* baddeleyite-type HfO$_2$, F–Y defect pair (F$_\text{O}$–Y$_\text{Hf}$), charge +1, spin 1/2, on the O site with 3 Hf at a mean 2.08 Å, about C1 symmetry, nucleus: O with 3 Hf at 2.04 to 2.16 Å, 2.83 Å from the atom with the most spin: DFT-HSE06 oxygen-17 hyperfine interaction tensor eigenvalue closest to zero 0.23 MHz, ¹⁷O HFC principal value A$_{ii}$ (second largest in magnitude) 0.51 MHz, largest-magnitude principal value of the ¹⁷O hyperfine tensor -19.8 MHz, core-polarization contribution to the ¹⁷O isotropic hyperfine coupling constant 5.57 MHz